Within SevenNet-0 (machine-learned potential), MoNi (P4/mmm) (remark: doubtful: it relaxed to a cell whose proportions differ from the given one's by over 8%) is found to have a heat of formation of -0.06 eV atom⁻¹.
triclinic SiCO4 (P1, #1) was studied in MACE-MPA-0 (machine-learned potential), where its heat of formation equals -1.92 eV atom⁻¹.
Li2CrO3 (Cc) was studied in DFT (LDA) (remark: doubtful: it includes the strain energy of another functional's geometry), where its heat of formation equals -2.40 eV atom⁻¹.
monoclinic VCsAs2Te7 (C2, #5) was studied in AM05 (remark: doubtful: it includes the strain energy of another functional's geometry), where its heat of formation equals -0.14 eV atom⁻¹.
orthorhombic NiIrGeSi (Pmm2, #25) was studied in DFT-r2SCAN, where its heat of formation equals -0.33 eV atom⁻¹.
Within DFT-PBE, tetragonal Zr2GeSiO8 (I-4, #82) (remark: doubtful) is found to have a heat of formation of -2.80 eV atom⁻¹.
trigonal HgCd2S2Se (P3m1, #156) was studied in BLYP (remark: doubtful: it includes the strain energy of another functional's geometry), where its heat of formation equals -0.58 eV atom⁻¹.
Within DFT (LDA), rhombohedral Sn2SiC (R3m, #160) is found to have a heat of formation of 0.57 eV atom⁻¹.